crystal  space group  case  theory  remark  nearest-neighbor Pt-O distance (charge state -2) [angstrom]  Pt displacement from the ideal lattice site, charge state -2 [angstrom]
HZO  Cmmm, no. 65  Pt substitutional on Zr  r²SCAN  this charge state isn't settled  2.07  0.00